Computed values

According to rev-vdW-DF2, Ru(acac)2(CO)2 adsorbed on Ru(0001) precovered with 3.8 NH per nm² (1.59 nm² cell, acac: acetylacetonate) has a longest ruthenium-carbon bond length in the adsorbate of 2.15 Å. At the scalar-relativistic r²SCAN level, the Ba–Re pair (neutral atoms, isolated) (lowest electronic state found, relative to the separated-atom limit) (remark: not checked against measurements) shows an interatomic potential at 0.4 Å of 8780.3 eV, an interatomic potential at 0.45 Å of 6089.0 eV, an interatomic potential at 0.5 Å of 4375.5 eV, an interatomic potential at 0.6 Å of 2414.0 eV, an interatomic potential at 0.7 Å of 1387.0 eV and an interatomic potential at 0.8 Å of 823.6 eV.